First-principles data

Task: estimate the HSE result for the (001) facet of RbNaCdO<sub>2</sub> (C2/c) (7.2 Å film).
Answer: CBM depth below vacuum 1.83 eV

Q: What does PET-OMAD-S (machine-learned potential) give for the (110) facet of Ti<sub>2</sub>Nb<sub>2</sub>In (C2/m) (12.7 Å film)?
A: The γ<sub>surf</sub> is 1.86 J/m².

Q: What does r²SCAN give for the (110) facet of Hg<sub>2</sub>STe (I-42d) (4.4 Å film)?
A: The valence band maximum below the vacuum level is 5.45 eV.

Task: estimate the PET-OMAD-S (machine-learned potential) result for the Al<sub>Sn</sub> defect in Pb<sub>4</sub>SnS<sub>4</sub>Se (C2) (1 in 5).
Answer: energy of substitution -0.68 eV

Q: What does HSE give for the (100) facet of Au<sub>3</sub>Ag<sub>8</sub> (C2/m) (4.4 Å film) (remark: doubtful: it includes the strain energy of another functional's geometry)?
A: The γ<sub>surf</sub> is 0.95 J/m².

Task: estimate the GGA-PBEsol result for IrCu (P4/nmm).
Answer: lowest Γ-point phonon frequency excluding acoustic modes (imaginary reported as negative) 120.5 cm-1

Q: What does r²SCAN give for Cd2SiGeO6 (R3) (remark: doubtful)?
A: The hole eff. mass (directional harmonic avg.) is 2.257 m₀.

Q: What does r²SCAN+rVV10 give for CaV<sub>2</sub>O<sub>5</sub> (P2<sub>1</sub>/m)?
A: The largest atomic spin magnetic moment is 0.757 μ_B.

Task: estimate the BEEF-vdW result for HfSn<sub>2</sub>S<sub>4</sub>Se<sub>2</sub> (C2/m) (remark: doubtful).
Answer: electron effective mass m* 0.94 m₀

Task: estimate the LDA result for the (010) facet of Mg<sub>2</sub>SSe (Pmmn) (21.3 Å film).
Answer: theoretical lowest direct bandgap 2.064 eV

Task: estimate the r²SCAN result for the Ga<sub>Ge</sub> defect in BaAg<sub>2</sub>Ge<sub>2</sub> (I4/mmm) (10% Ga).
Answer: lattice parameter a 4.639 Å, c lattice constant 10.69 Å, average distance from the dopant site to its 5 nearest neighbors 2.658 Å and relative change in mean atomic volume 0.073 %

Q: What does r²SCAN give for the V<sub>In</sub> (q = 0) defect in AuInSn (P6<sub>3</sub>mc) (24-atom cell)?
A: The electronic density of states near the Fermi level (within about 0.4 eV) is 0.396 states/eV per atom.

Q: What does MACE-MPA-0 (machine-learned potential) give for the (100) facet of SrCo<sub>2</sub>Ga<sub>2</sub> (P4/nmm) (10.4 Å film)?
A: The γ<sub>surf</sub> is 0.96 J/m².

Task: estimate the GGA-PBEsol result for the (010) facet of anticotunnite lithia (7.7 Å film).
Answer: theoretical lowest direct bandgap 2.703 eV

Q: What does r²SCAN give for CaScBi<sub>2</sub> (R-3m)?
A: The enthalpy of formation is -0.83 eV atom⁻¹.

Task: estimate the r²SCAN result for the Cl<sub>Se</sub> defect (site 2 of 5) in Cd<sub>3</sub>Zn<sub>3</sub>Se<sub>5</sub>Te (P3m1) (1 in 15).
Answer: energy of substitution 1.04 eV

Task: estimate the HSE result for the (001) facet of palladium phosphide sulfide (P2<sub>1</sub>3) (5.8 Å film).
Answer: work function Φ 5.26 eV

Task: estimate the mBEEF result for SrCuNiP<sub>2</sub> (I-4m2).
Answer: electronic density of states near the Fermi level (within about 0.4 eV) 0.319 states/eV per atom

Task: estimate the GGA-PBEsol result for Cd2ZnS2Te (P3m1).
Answer: theoretical largest eigenvalue gap in the neighborhood of the Fermi level 0.318 eV and theoretical HOMO-LUMO energy gap ΔE<sub>HL</sub> 0.318 eV

Task: estimate the LDA result for La8As3PSe4 (R-3m).
Answer: electronic density of states near the Fermi level (within about 0.4 eV) 0.452 states/eV per atom

Q: What does HSE give for the (11-20) facet of PtAu<sub>3</sub> (P-6m2) (5.6 Å film)?
A: The electronic density of states near the Fermi level (within about 0.2 eV) is 0.280 states/eV per atom.

Q: What does GAM give for the (101) facet of Sc<sub>4</sub>Zn (I4/mmm) (6.4 Å film)?
A: The electronic density of states near the Fermi level (within about 0.2 eV) is 1.947 states/eV per atom.

Q: What does TM give for S substituting for As (site 1 of 2) in In3PAsSb (Pm) (1 in 4) (remark: doubtful)?
A: The energy of substitution is -0.16 eV.

Task: estimate the GGA-PBEsol result for the Zn<sub>Mg</sub> defect in Ca<sub>2</sub>MgNi<sub>2</sub> (C2/m) (1 in 7).
Answer: lattice parameter a 6.909 Å, b 8.705 Å, c lattice constant 4.148 Å, average distance from the dopant site to its 4 nearest neighbors 2.483 Å and relative change in mean atomic volume -1.373 %